Compound	Symmetry	Functional	Lowest optical-branch frequency at the BZ center (negative for an imaginary mode) [cm^-1]
α-quartz-type CO2	-	PBEsol	199.5
hcp Sc	-	r2SCAN	127.8
Y2Ni2BiSb	No. 160	PET-OMat-S (machine-learned potential)	94.79
CsRb3F2Br2	No. 139	LDA	-89.67